Pd5In (P-6m2) was studied in r2SCAN+SOC, where its DOS within ~0.2 eV of EF equals 1.356 states/eV per atom.
MnTlSn (I4mm) was studied in DFT-r2SCAN (remark: doubtful: it relaxed to a cell whose proportions differ from the given one's by over 8%), where its net magnetization equals 1.40 μ_B/atom.